First-principles data

HfZr3NbN5 (I4mm) was studied in rev-vdW-DF2, where its mean density of states in a window of roughly ±0.4 eV centred on E_F equals 0.356 states/eV per atom.

an Ag2HgGeS3Te(0 1 0) slab (Cm) (12.0 Å film) was studied in PET-OMAD-S (machine-learned potential), where its surface energy equals 0.29 J m-2.

Within HLE17, Sc incorporated on the Y sublattice in Y-Ir-Ga compound YIrGa (Pnma) (1 in 8) is found to have a mean density of states in a window of roughly ±0.4 eV centred on E_F of 0.600 states/eV per atom.

The (0 1 0) face of zirconium iron silicide Zr2FeSi2 (C2/m) (5.8 Å film) was studied in DFT-PBEsol, where its mean density of states in a window of roughly ±0.2 eV centred on E_F equals 0.955 states/eV per atom, its spin polarization around the Fermi energy equals -9.77 % and its maximum local spin moment equals 1.623 μB.

A neutral S vacancy (site 1 of 7) in Mo2Re2S7Se (Pm) (24-atom cell) was studied in r2SCAN+D3(BJ)-ATM, where its mean density of states in a window of roughly ±0.4 eV centred on E_F equals 0.352 states/eV per atom.

an ordered AgCl0.5Br0.5(0 1 0) slab (Fmm2) (17.7 Å film) was studied in HSEsol, where its theoretical smallest direct gap equals 2.883 eV.

The (100) surface of Sc2AlSi2 (P4/mbm) (13.1 Å film) was studied in DFT (r2SCAN), where its electron work function equals 3.58 eV.

The (110) surface of ZnTe (F-43m) (17.1 Å film) was studied in DFT (LDA), where its CBM depth below vacuum equals 3.50 eV. In experiments on ZnTe (F-43m), the electron affinity is 3.5 eV (approximate value).

Sc4GeO8 (C2/m) was studied in rigid-ion Morse (force field), where its V/N equals 13.0 Å³ per atom.

Within DFT (r2SCAN), the (0 0 1) face of Y-Sc-Pd compound YScPd (Pnma) (4.2 Å film) is found to have an avg. NN distance r_NN of 2.585 Å, an extent of the slab's atomic coordinates along the surface normal of 2.486 Å and a shortest nearest-neighbor distance of 2.528 Å.

Within DFT (r2SCAN), the strontium gold arsenide SrAu4As2 (P42/mnm) is found to have an a-axis lattice constant of 8.200 Å and a unit cell dimension c of 4.318 Å.

Within DFT (r2SCAN), the barium zinc mercury oxide Ba8ZnHg3O12 (P1) is found to have a V/N of 19.0 Å³ per atom.

Within DFT (r2SCAN), the (0 0 1) face of Nb-In compound Nb5In2 (C2/m) (14.7 Å film) is found to have a surface energy of 2.12 J m-2.

The (1 0 0) face of Hf-Ta-Au compound HfTaAu (P4/nmm) (5.1 Å film) was studied in DFT-PBEsol, where its surface energy equals 2.31 J m-2.

Within DFT (LDA), a neutral native Si interstitial in Si6C (R3m) (42-atom cell, Si-rich) (remark: doubtful: it includes the strain energy of another functional's geometry) is found to have a ΔE_f of 0.03 eV.

Within DFT-PBEsol, a dicobalt nitride(1 0 0) slab (Pnnm) (4.2 Å film) is found to have a surface energy of 2.26 J m-2.

the Sc-Zn compound ScZn2 (P63/mmc) was studied in HSE03, where its theoretical energy band gap equals 0.00 eV.

Within DFT (r2SCAN), the (11-20) face of magnesium platinum palladium germanide Mg4PtPdGe2 (P-6m2) (8.8 Å film) (remark: doubtful) is found to have an electron work function of 4.14 eV.

Within hybrid DFT (HSE06), Bi substituting for Se (site 2 of 3) in Rb2Sb2SSe3 (P1) (1 in 12) is found to have a theoretical largest eigenvalue gap in the neighborhood of the Fermi level of 0.963 eV, a theoretical energy gap between occupied and unoccupied states of 0.891 eV, a net magnetic moment of the simulation cell (spin only) of 1 μB and a maximum local spin moment of 0.363 μB.

Within GAM, the Mn-Fe-Co-Pd compound MnFeCoPd (P4mm) is found to have a mean density of states in a window of roughly ±0.2 eV centred on E_F of 0.899 states/eV per atom, a Fermi velocity averaged over the Fermi surface of 2.526 10⁵ m/s, a spin polarization around the Fermi energy of -68.70 % and a maximum local spin moment of 3.538 μB.

N substituting for S (site 1 of 2) in Y4CS3 (I4/mmm) (1 in 12) was studied in hybrid DFT (HSE06), where its energy of substitution equals 1.72 eV.

Within r2SCAN+rVV10, a neutral Ga-on-Cr antisite in CrGa3 (P42/mnm) (32-atom cell) (remark: doubtful) is found to have a net magnetic moment of the simulation cell (spin only) of 0.157 μB and a maximum local spin moment of 0.025 μB.

Within DFT-PBEsol, a CaMnAsH(1 0 0) slab (P4/nmm) (3.8 Å film) is found to have a magnetization M of 0.84 μ_B/atom.

Within DFT (LDA), the (010) surface of TiAl2 (Pmmn) (9.4 Å film) (remark: doubtful: it includes the strain energy of another functional's geometry) is found to have a surface energy of 1.74 J m-2.